First-principles data

| formula | symmetry | case | method | S (900 K, doping 1e+18 cm⁻³) [μV K⁻¹] | S (900 K, doping 1e+19 cm⁻³) [μV K⁻¹] | S (900 K, doping 1e+20 cm⁻³) [μV K⁻¹] | S (900 K, doping 1e+21 cm⁻³) [μV K⁻¹] |
|---|---|---|---|---|---|---|---|
| Ba6TeSe2S3 | C2/m, monoclinic | hole transport | HSE06 with spin–orbit coupling | 621 | 423 | 231 | 84 |